First-principles data

With DD-PBE0 on HSE06 geometries, we obtain for the C-O pair ($\mathrm{C_{i}}$–$\mathrm{O_{i}}$) in 4H-SiC [P6$_3$mc] (4H stacking, Q = -1 e, electron spin 1/2, symmetry ≈ Cs) a net spin on all the C atoms of 0.80 electrons, a net spin on all the O atoms of 0.01 electrons and a net spin on all the Si atoms of 0.19 electrons.